{"formula": "diamond-cubic Ge", "sg": "Fd-3m", "case": "H on Ge's site, charge -3, H relaxed off the site, like an interstitial beside a vacancy", "xc": "GGA-PBEsol", "remark": "rough, as its electronic state depends on the k-points", "closest H···Ge contact distance among Ge atoms adjacent to H or to its site before relaxation [Å]": 1.58, "d(H–Ge) for the 2nd–4th closest Ge neighboring H or its starting site [Å]": 2.52}